According to r2SCAN with the gap of HSE06, with independent particles, Zn3Al2Te6 in R3, No. 146 has a max. principal RI (λ = 532 nm) of 3.06.
According to r2SCAN, mu-Ta6Co7 has a shear modulus G of 103 GPa and a Young's modulus of 265 GPa.
At the isotropic Eliashberg theory in r2SCAN level, Li10BaMg2 in Fmmm, No. 69 shows a T_c from the isotropic Eliashberg equations using r2SCAN with any SOC correction applied of 0.2 K.
According to Boltzmann equation in the hybrid HSE06, Ti3GeO8 in P2/m (temperature: 300) has an average lattice thermal conductivity at 300 K from the Boltzmann transport equation (HSE06) of 5.61 W m-1 K-1, a phonon thermal conductivity κ_ph at 300 K in the direction of poorest heat conduction, calculated with HSE06 of 3.93 W m-1 K-1, a lattice thermal conductivity anisotropy κ_max/κ_min at 300 K (HSE06) of 2.09, a mean phonon Γ/ω (HSE06, 300 K) of 6.0 % and a relative coherence contribution to the lattice thermal conductivity at 300 K (BTE, HSE06) of 18.96 %.